First-principles data

- rupture of the Si–N bond of Si(NH2)2(OH)-NHSiH3 (a model cluster for silicon nitride) by a water molecule with the aid of the F⁻ anion in aqueous solution, plus 3 explicit H2O, etchant conc. 1 M, proceeding associatively: r2SCAN-D4/SMD//B3LYP-D4 (remark: this method missed its lab check; in ωB97M-V/SMD it lies below a neighboring minimum, so is no barrier from that side) Gibbs energy of the third transition state relative to the separated reactants (H transfer, 25 °C) 34.5 kJ/mol, Gibbs energy of the fourth transition state relative to the separated reactants (H transfer, 25 °C) 33.7 kJ/mol